DFT results

ωB97M-V//ωB97X-D3(BJ) run on intermediate in the gas-phase ligand-exchange reaction B(CH₃)₃ + Zn(C₂H₅)₂ → B(CH₂CH₃)(CH₃)₂ + Zn(C₂H₅)(CH₃), spin singlet, original and newly formed bonds coexisting (remark: not checked against measurements) finished: enthalpy relative to the separated reactants at 298 K = 1.0 kJ mol⁻¹